Simulation summary

ωB97M-V without VV10//ωB97X-D3(BJ) gives gaseous GeH3(NEtMe) (name: (ethylmethylamino)germane) a permanent electric dipole moment of 0.51 D.
r²SCAN predicts that Zn at the Σ13 (320) symmetric tilt grain boundary about [001] in fcc Cu (substituting for Cu 1.3 Å from the boundary plane, one solute atom per 0.69 nm²) (remark: this method missed its lab check) has an energy of the segregated solute minus that of the solute on a substitutional site in bulk Cu of -0.05 eV.
r²SCAN-D4/SMD//B3LYP-D4 with no outer waters and a literature proton hydration energy predicts that the formation of the [CrO2(O2)(OH)]⁻ anion by H⁺ release from aqueous [CrO2(O2)(H2O)] (ligand, in any protonation state: peroxide) (remark: the same calculation in ωB97M-V/SMD missed its lab check; the method's mean absolute error on like measurements is 4.0 log units) has a pKa (25 °C) of -4.3.
HISS predicts that V_O near the a-Al2O3/a-InGa3Zn2O8 interface (3.0 Å into the amorphous Al2O3 from interface 1, at a site bonded to 3 Al) (remark: one site in one model; shallow levels aren't counted; a nearby site is lower; a lower state of another sort isn't counted; a lower structure may be missing) has an equilibrium charge state for EF = E_VBM of a-InGa3Zn2O8 of 2 e and an equilibrium charge state at EF = EC in a-InGa3Zn2O8 of 0.00 e.